La2YMn3O9 (space group Pnma); HSE06; band gap by HSE06 1.36 eV
Eu3(PO4)2 (space group R-3m); HSE06; band gap by HSE06 3.21 eV
orthorhombic Cu1 O6 Pt2 Sr1 (space group Cmmm, #65); HSE06; band gap by HSE06 1.63 eV
monoclinic Ag1 F4 Li2 (space group P2_1/c, #14); HSE06; band gap by HSE06 2.63 eV
orthorhombic Cr3 S4 Se2 V1 (space group Imm2, #44); HSE06; band gap by HSE06 0.96 eV
Ag3NiF6 (space group Pmma); HSE06; band gap by HSE06 2.11 eV
monoclinic Mn1 O4 V1 (space group C2/m, #12); HSE06; band gap by HSE06 2.74 eV
rhombohedral C2 Eu1 Mg1 O6 (space group R-3, #148); HSE06; band gap by HSE06 3.33 eV
trigonal B2 Eu1 F2 O3 (space group P31m, #157); HSE06; band gap by HSE06 5.03 eV
trigonal Fe1 I6 Nb1 (space group P-31m, #162); HSE06; band gap by HSE06 1.04 eV
monoclinic Au2 Bi2 Li3 Na1 (space group Pm, #6); HSE06; band gap by HSE06 0.06 eV
cubic Cd1 Cr2 Te4 (space group Fd-3m, #227); HSE06; band gap by HSE06 0.38 eV